Computed values

Sc-doped tetragonal (P42/nmc) Hf0.5Zr0.5O2 with Sc on 6.25% of cation sites and compensating vacancies on 1.56% of O sites, clamped to the polar phase's (001) plane at -2% biaxial strain, in its own lowest orientation, one quasi-random Hf15Zr15Sc2O63 cell; HSE06 on r2SCAN+rVV10 geometries (remark: the same calculation in r2SCAN+rVV10 missed its lab check); energy relative to the polar orthorhombic Pca2_1 film: 25.7 meV per formula unit
Sr-substituted polar orthorhombic ZrO2 with Sr on 3.12% of cation sites and 1.56% of the O sites vacant to compensate it, clamped to the polar phase's (001) plane at -1% biaxial strain, in its own lowest orientation, one quasi-random Zr31SrO63 cell; r2SCAN+rVV10 (remark: not checked against measurements); energy relative to the polar orthorhombic Pca2_1 film: 0.0 meV per formula unit
Hf0.5Zr0.5O2 in the tetragonal P42/nmc phase with 6.25% cerium substitution on the cation sublattice, clamped to the polar phase's (111) plane at -2% biaxial strain, in its own lowest orientation, one quasi-random Hf15Zr15Ce2O64 cell; HSE06 on r2SCAN+rVV10 geometries (remark: the same calculation in r2SCAN+rVV10 missed its lab check; the tetragonal cell is distorted, and is tetragonal only on average); energy relative to the polar orthorhombic Pca2_1 film: 0.6 meV per formula unit
m-Hf0.5Zr0.5O2 (P21/c), clamped to the polar phase's (111) plane at -2% biaxial strain, in its own lowest orientation, one quasi-random Hf16Zr16O64 cell; HSE06 on r2SCAN+rVV10 geometries (remark: not checked against measurements; the monoclinic phase is strongly distorted); energy relative to the polar orthorhombic Pca2_1 film: -21.0 meV per formula unit
HfO2 in the tetragonal P42/nmc phase, clamped to the polar phase's (101) plane at -2% biaxial strain, in its own lowest orientation; r2SCAN+rVV10 (remark: this method missed its lab check); energy relative to the polar orthorhombic Pca2_1 film: 83.3 meV per formula unit
antipolar orthorhombic (Pbca) Hf0.5Zr0.5O2 with La on 6.25% of the cation sites and compensating vacancies on 1.56% of the O sites, clamped to the polar phase's (001) plane at +3% biaxial strain, in its own lowest orientation, one quasi-random Hf15Zr15La2O63 cell; DFT (LDA) (remark: not checked against measurements); energy relative to the polar orthorhombic Pca2_1 film: -27.7 meV per formula unit
Hf0.5Zr0.5O2 with the monoclinic P21/c structure, Y acceptors on 6.25% of the cation sublattice, O-site vacancies (1.56%) providing charge compensation, clamped to the polar phase's (001) plane at -2% biaxial strain, in its own lowest orientation, one quasi-random Hf15Zr15Y2O63 cell; r2SCAN+rVV10 (remark: not checked against measurements); energy relative to the polar orthorhombic Pca2_1 film: -12.2 meV per formula unit
ZrO2 with the monoclinic P21/c structure, Sc acceptors on 6.25% of the cation sublattice, O-site vacancies (1.56%) providing charge compensation, clamped to the polar phase's (001) plane at -1% biaxial strain, in its own lowest orientation, one quasi-random Zr30Sc2O63 cell; DFT (LDA) (remark: not checked against measurements); energy relative to the polar orthorhombic Pca2_1 film: -29.1 meV per formula unit